Simulation summary

With r2SCAN, of the electrons alone, at long wavelengths, we obtain for the mercury tin selenide Hg2SnSe4 (space group I-42m) a refr. index of 2.922 and an optical birefringence of 0.025. In experiments on NaNO3 (nitratine, R-3c), the refractive index is 1.5 (at 589 nm, mean refractive index). In experiments on NaNO3 (soda-niter, R-3c), the size of the birefringence is 0.251 (single crystal, at 589 nm). With PBEsol, of the electrons alone, we obtain for NaNO3 (space group Cc) a refr. index of 1.474 and an optical birefringence of 0.183. Experimentally, LiAlO2 (phase not stated) has a refractive index of 1.624 (at 589 nm, in the basal plane). With r2SCAN, of the electrons alone, at long wavelengths, we obtain for the lithium aluminum oxide LiAlO2 (space group I4_1/amd) a refr. index of 1.732 and an optical birefringence of 0.010. With HSE06, of the electrons alone, at long wavelengths, we obtain for alumotantite (TaAlO4) a refr. index of 2.060 and an optical birefringence of 0.092. With r2SCAN, of the electrons alone, at long wavelengths, we obtain for Bi2Ge3O9 (space group P6_3/m) a refr. index of 1.932 and an optical birefringence of 0.042. Calculations on the lithium barium chloride LiBaCl3 (space group Cmcm) with r2SCAN, of the electrons alone, at long wavelengths yield a refr. index of 1.730 and an optical birefringence of 0.020. In the lab, K2HfF6 (monoclinic, C2/c) shows a refractive index of 1.449 (single crystal, least principal value). Calculations on K2HfF6 (space group P-3m1) with r2SCAN, of the electrons alone, at long wavelengths yield a refr. index of 1.446 and an optical birefringence of 0.012. With r2SCAN, of the electrons alone, at long wavelengths, we obtain for the sodium cobalt aluminum oxide Na5Co2Al3O10 (space group C2/m) a refr. index of 1.912 and an optical birefringence of 0.335.